First-principles data

## amorphous InGaZnO4 with a low mass density of 5.24 g cm⁻³, O atom (bonded to 1 In and 2 Ga; 3.29 Å from the defect) at an O vacancy (charge +2; the missing O was bonded to 2 Ga and 1 Zn; nearest metals Ga at 2.3 Å, Ga at 2.8 Å, Zn at 3.4 Å and In at 4.0 Å)
r²SCAN results
remark: not checked against measurements; a learned potential made the glass; without the cell's charged background, about 0.2 eV higher per unit of positive charge; with the core hole its sign may differ
initial-state contribution to the O 1s binding energy shift from the average over O atoms in the defect-free film: 0.48 eV
initial-state O 1s core-level shift (CLS) from the same atom's binding energy in the pristine structure: 0.53 eV